Calculated properties

HSE06 predicts that Y replacing Al adjacent to La replacing Al (YAl–LaAl) in alpha-Al$_2$O$_3$ (#167) (lowest-energy configuration for each charge state) (remark: the supercell may bias an open shell's anisotropy; not checked against measurements) has a sensitivity of the defect formation energy to biaxial tensile strain in the (001) plane, charge state +1, electron chemical potential at the VBM of -918 meV/%, a dE_f/dε for uniaxial stress ∥ [100] (ε > 0 in tension, q = +1, E$_F$ = E$_{VBM}$, min. over orientations) of -364 meV/% and a max. dE_f/dε over orientations (uniaxial stress ∥ [100], tensile ε > 0, q = +1, E$_F$ = E$_{VBM}$) of -299 meV/%.